PbCaK2O4 (space group P2/m) by HISS+SOC -> electron effective mass 0.39 mₑ
NaAg4Br5 (space group I4/mmm) by DFT-r2SCAN -> mass per unit volume 5.783 g/cm3, mean nearest-neighbour (NN) spacing 2.884 Å, unit cell dimension a 4.109 Å, unit cell dimension c 29.04 Å, mean Br-site bond distance (CN = 6) 2.905 Å